With rev-vdW-DF2, we obtain for the band of the torsion of OH bonded to Si (mixed with the C-O stretch of O bonded to Al and C; the lower in wavenumber of 2 such; one mode per cell) at the reacting site after the step O-SiMe3* + AlMe2(OiPr) → O-AlMe(OiPr)* + SiMe4 (earlier: SiMe3(NMe2) binds at O-H and loses NMe2 as HNMe2) on hydroxylated (101) face of α-cristobalite SiO2 with 4.9 OH nm⁻² present as single silanols (supercell cross-section 1.6 nm²) (remark: such values missed their lab check in r2SCAN+rVV10; the product may have lower forms) a harmonic wavenumber of 935 cm⁻¹.
With rev-vdW-DF2, we obtain for the band of the antisymmetric Hf-O stretch of O bonded to three Hf and Ti (mixed with the Hf-O stretch of O bonded to Hf and Ti; Ti-O stretch of O bonded to three Hf and Ti; one mode per cell) at the reacting site after the step O-H* + TiCl4 → O-TiCl3* + HCl on hydroxylated m-HfO2(-111) with 2.3 terminal and 2.3 bridging OH groups per nm² (supercell cross-section 1.3 nm²) (remark: such values missed their lab check in r2SCAN+rVV10; the product may have lower forms; less sure, as it couples to atoms that were held) a harmonic wavenumber of 515 cm⁻¹.
With r2SCAN+rVV10, we obtain for the band of the antisymmetric N-H stretch of weakly hydrogen-bonded NH2 bonded to Si (3 modes per cell) at the reacting site before the step N-H* + RuCp2 → N-Ru(C5H5)* + CpH on (0001)-oriented β-Si3N4 with 6.0 NH2 and 6.0 NH surface species per nm² (supercell cross-section 1.5 nm²) (remark: such values missed their lab check in r2SCAN+rVV10) a harmonic band position averaged over modes with intensities as weights of 3600 cm⁻¹ and a ν̃_harm with H replaced by ²H of 2654 cm⁻¹.